Computed values

When bare buckled-dimer Ge(100), p(2×2) cell, following HCl adsorption to 3.1 × 10¹⁴ molecules cm⁻² (1.28 nm² cell) is calculated with r2SCAN+rVV10 (remark: from a provisional projection), the mean ICOHP of the intact Ge–Ge back bonds before modification, for surface Ge bonded to 1 Cl of the added atoms is -4.59 eV and the mean ICOHP of the intact Ge–Ge back bonds after modification, for surface Ge bonded to 1 added Cl is -5.04 eV.